Calculated properties

Task: estimate the hybrid DFT (HSE06) result for an O vacancy near the interface of SiO2 on 4H-SiC(11-20) (2.0 Å into the amorphous SiO2 from interface 1, at a site bonded to 2 Si) (remark: one site in one model; the defect moves or rebonds away from this site; a nearby site is lower; a lower state of another sort isn't counted; not converged with the cell's size; this method missed its lab check).
Answer: Et − Ev (0/-2), 4H-SiC 2.63 eV, 0/-2 defect level measured down from the conduction-band bottom of 4H-SiC 0.51 eV, Fermi level above the amorphous SiO₂ VBM at which charge states 0 and -2 have equal formation energy 4.99 eV and trap depth below the conduction band of amorphous SiO₂, 0/-2 transition 2.48 eV